Calculated properties

At the r2SCAN+rVV10 level, the removal of one surface atom as InF3(g) on initially bare amorphous InGaZnO4 surface after substitution of 2 F for each of 3.4 O atoms per nm² (surface area of 1.16 nm² per cell) (remark: not checked against measurements; a rebuilt layer, which a real surface needn't reach; an upper bound; one patch of a glass that a learned potential made) shows a removal energy at the easiest site found, with any ligands taken from the surface of 7.04 eV.